Simulation summary

* α-VIr (space group Cmmm), (110) surface, ending in V over Ir: r²SCAN outer atoms move out from slab middle (V) -0.07 Å
* (110) cubic perovskite CsYbF3 surface, top layer a half layer of F, then CsYbF: r²SCAN outer atoms move out from slab middle (F) -0.28 Å
* (001) V3B4 surface (space group Immm, no. 71), top layer V, then B: r²SCAN outer atoms move out from slab middle (V) -0.08 Å
* (001) TaSb2 surface (space group C2/m, no. 12), top layer Sb, then Ta: r²SCAN outer atoms move out from slab middle (Sb) -0.28 Å
* (010) Ta3S2 surface (space group Aem2, no. 39), top layer S, then Ta: r²SCAN outer atoms move out from slab middle (S) 0.07 Å
* (110) BiO2 surface (space group C2/c, no. 15), top layer a half layer of Bi, then O: r²SCAN outer atoms move out from slab middle (Bi) -0.08 Å
* (011) CsCN5 surface (space group P2_1/c, no. 14), top layer N, then CsN: r²SCAN outer atoms move out from slab middle (N) 0.03 Å
* (111) VFe surface (space group Pm-3m, no. 221), top layer a half layer of V, then Fe: r²SCAN outer atoms move out from slab middle (V) -0.11 Å
* Ho7PtI12 (space group R-3), (11-20) surface, ending in I over I: r²SCAN+rVV10 outer atoms move out from slab middle (I) -0.06 Å
* (100) triclinic Ca5(AsO4)3F apatite surface, top layer a half layer of Ca, then O: r²SCAN outer atoms move out from slab middle (Ca) -0.36 Å
* (10-10) Ba3CrN3 surface (space group P6_3/m, no. 176), top layer Ba, then N: r²SCAN outer atoms move out from slab middle (Ba) -0.04 Å
* (110) BaSnGeO5 surface (space group C2/c, no. 15), top layer O, then Ba: r²SCAN outer atoms move out from slab middle (O) -0.36 Å